Simulation summary

- Cs6Ge2O7 (space group P21/c): HSE06 theoretical bandgap energy 4.65 eV
- Mg2ZnS3 (space group Cmc21): HSE06 theoretical bandgap energy 4.21 eV
- Ba2Sc2O5 (space group Pbam): DD-RSH-CAM with spin-orbit coupling theoretical bandgap energy 5.43 eV
- ZrNbO4F (space group P222_1): HSE06 theoretical bandgap energy 4.71 eV
- Ca8BiIn15O32 (space group R-3m), treated as non-magnetic: r2SCANh theoretical bandgap energy 2.49 eV
- LuBi7Ti16O44 (space group P1): r2SCANh theoretical bandgap energy 3.45 eV
- Zr3WN6 (space group Iba2): r2SCANh theoretical bandgap energy 2.47 eV
- Mn5Pd10In4Sb (space group R-3m): r2SCAN theoretical bandgap energy 0.00 eV